With DFT (r2SCAN), we obtain for a Zn atom (bonded to 3 O; to 4 O without the defect; 3.60 Å from the defect) at interstitial H (charge -1; as a hydroxyl; nearest metals Zn at 2.3 Å, In at 2.5 Å, Ga at 2.8 Å, In at 3.0 Å and Zn at 3.2 Å) in In-Ga-Zn oxide (amorphous, 5:1:6 metal atomic ratio) (remark: such values missed their lab check; a learned potential made the glass; it may ionize in a larger cell; metals trap two of the electrons, and in HSE06 such forms are almost never as stable as charge +1; includes a lasting rearrangement of the glass) a ⁶⁷Zn C_Q of 55.2 MHz and a η (EFG) of 0.46.
With LAK on r2SCAN geometries, we obtain for a Zn atom (neighbours O at 1.93, 2.11, 2.14 and 2.48 Å; H at 1.64 Å; nearest metal Ga at 2.82 Å; 1.64 Å from the defect) at an O vacancy holding two H (charge 0; as two H on metals; the missing O was bonded to 3 In and 1 Zn; nearest metals Zn at 2.3 Å, In at 2.3 Å, In at 2.4 Å, In at 2.5 Å and In at 3.0 Å) in amorphous In-Ga-Zn oxide (In:Ga:Zn = 1:3:6) (remark: such values missed their lab check; a learned potential made the glass) a ⁶⁷Zn C_Q of 41.0 MHz and a η (EFG) of 0.73.
With DFT (r2SCAN), we obtain for a Zn atom (bonded to 4 O and 1 H; to 5 O without the defect; 2.19 Å from the defect) at interstitial H (charge -1; as H on metal; nearest metals Zn at 1.6 Å, In at 1.9 Å, Zn at 2.2 Å, Zn at 3.1 Å and In at 3.2 Å) in amorphous ternary oxide containing indium and zinc in a mole ratio of 1 to 5 (remark: such values missed their lab check; a learned potential made the glass; usually not the lowest form at this charge; includes a lasting rearrangement of the glass) a ⁶⁷Zn C_Q of -20.0 MHz and a η (EFG) of 0.60.
Calculations on a Zn atom (bonded to 4 O; 3.04 Å from the defect) at an O vacancy holding two H (charge 0; as two H on metals; the missing O was bonded to 2 In and 2 Zn; nearest metals In at 2.1 Å, Zn at 2.2 Å, Zn at 2.4 Å, In at 2.8 Å and Zn at 3.0 Å) in amorphous ternary oxide containing indium and zinc in a mole ratio of 1 to 2 with DFT (r2SCAN) (remark: such values missed their lab check; a learned potential made the glass; includes a lasting rearrangement of the glass; the sign means little, as η is near 1) yield a ⁶⁷Zn C_Q of -16.1 MHz and a η (EFG) of 1.
Calculations on a Zn atom (with a share of the trapped electrons; neighbours O at 1.92, 2.05 and 2.29 Å; nearest metal Ga at 2.33 Å; 4.18 Å from the defect) at interstitial H (charge -1; as a hydroxyl; nearest metals Zn at 2.4 Å, Zn at 2.4 Å, Zn at 2.5 Å, Zn at 2.6 Å and Ga at 2.7 Å) in amorphous ternary oxide containing gallium and zinc in a mole ratio of 1 to 1 with DFT (r2SCAN) (remark: such values missed their lab check; a learned potential made the glass; metals trap two of the electrons; includes a lasting rearrangement of the glass) yield a ⁶⁷Zn C_Q of -29.2 MHz and a η (EFG) of 0.81.
Calculations on a Zn atom (bonded to 4 O at 1.92 to 2.03 Å) in amorphous ternary oxide containing gallium and zinc in a mole ratio of 1 to 5 (defect-free, melt-quenched sample 4) with HSE06 on r2SCAN geometries (remark: such values missed their lab check; a learned potential made the glass) yield a ⁶⁷Zn C_Q of 16.3 MHz.
With HSE06 on r2SCAN geometries, we obtain for a Zn atom (bonded to 4 O at 1.86 to 2.14 Å) in amorphous ternary oxide containing gallium and zinc in a mole ratio of 2 to 1 (defect-free, melt-quenched sample 7) (remark: such values missed their lab check; a learned potential made the glass) a ⁶⁷Zn C_Q of -27.9 MHz.
Calculations on a Zn atom (bonded to 4 O and 1 H; to 4 O without the defect; 1.85 Å from the defect) at an O vacancy with one H 2.8 Å away (charge -1; as H on metal; the missing O was bonded to 3 Ga; the metals nearest to the vacant site are Ga at 1.5 Å, Ga at 1.6 Å, Ga at 2.5 Å, Zn at 3.3 Å and Zn at 3.7 Å) in amorphous ternary oxide containing gallium and zinc in a mole ratio of 1 to 2 with HSE06 on r2SCAN geometries (remark: such values missed their lab check; a learned potential made the glass; metals trap two of the electrons, and in HSE06 such forms are almost never as stable as charge +1) yield a ⁶⁷Zn C_Q of 15.9 MHz.
With HSE06 on r2SCAN geometries, we obtain for a Zn atom (bonded to 4 O; 2.56 Å from the defect) at interstitial H (charge +1; as a hydroxyl; nearest metals Ga at 2.4 Å, Zn at 2.6 Å, Ga at 2.6 Å, Zn at 3.1 Å and Ga at 3.1 Å) in amorphous ternary oxide containing gallium and zinc in a mole ratio of 5 to 1 (remark: such values missed their lab check; a learned potential made the glass; includes a lasting rearrangement of the glass) a ⁶⁷Zn C_Q of 21.7 MHz.
Calculations on a Zn atom (bonded to 4 O; to 5 O without the defect; 2.26 Å from the defect) at an O vacancy with one H 2.1 Å away (charge -1; as H on metal; the missing O was bonded to 2 In and 2 Zn; the metals nearest to the vacant site are Zn at 1.7 Å, In at 2.0 Å, Zn at 2.3 Å, In at 2.6 Å and Zn at 2.6 Å) in amorphous In-Zn oxide (In:Zn = 1:3) with DFT (r2SCAN) (remark: such values missed their lab check; a learned potential made the glass; it may ionize in a larger cell; metals trap two of the electrons, and in HSE06 such forms are almost never as stable as charge +1) yield a ⁶⁷Zn C_Q of -12.7 MHz and a η (EFG) of 0.61.